[DFT (r2SCAN)] KAgSb2S4(100) surface (C2), 13.6 Å film: ⟨dNN⟩ = 2.538 angstrom, separation of the film's two opposite outermost atomic planes = 13.13 angstrom, minimum distance between any two atoms = 2.419 angstrom
[DFT (PBEsol)] KCuMnS2(100) surface (I-4m2), 5.8 Å film: ⟨dNN⟩ = 2.419 angstrom, separation of the film's two opposite outermost atomic planes = 4.351 angstrom, minimum distance between any two atoms = 2.172 angstrom
[DFT (PBE)] HfAuGa(11-20) surface (P-6m2), 8.9 Å film: ⟨dNN⟩ = 2.732 angstrom, separation of the film's two opposite outermost atomic planes = 7.230 angstrom, minimum distance between any two atoms = 2.525 angstrom
[DFT (PBEsol)] TiMoN2, (10-10) film, about 7 Å thick, with P for the outermost N: ⟨dNN⟩ = 2.146 angstrom, thickness between the outermost atoms = 7.793 angstrom, distance from a substituent to the closest unsubstituted atom of the slab = 2.483 angstrom
[DFT (LDA)] ScNbCo2Sb2(11-20) surface (R3m), 4.2 Å film: ⟨dNN⟩ = 2.329 angstrom, separation of the film's two opposite outermost atomic planes = 2.608 angstrom, minimum distance between any two atoms = 2.185 angstrom
[rev-vdW-DF2] alpha-SnSe (Pnma), sheet, 3 layers: ⟨dNN⟩ = 2.758 angstrom, thickness between the outermost atoms = 14.59 angstrom, avg. interlayer spacing = 5.826 angstrom
[DFT (LDA)] Mg4SSe3 (R3m), (11-20) surface, 8.2 Å film: ⟨dNN⟩ = 2.450 angstrom, separation of the film's two opposite outermost atomic planes = 6.609 angstrom, minimum distance between any two atoms = 2.346 angstrom
[DFT (PBEsol)] orthorhombic indium monosulfide(010) surface (Pnnm), 16.0 Å film: ⟨dNN⟩ = 2.552 angstrom, separation of the film's two opposite outermost atomic planes = 13.29 angstrom, minimum distance between any two atoms = 2.526 angstrom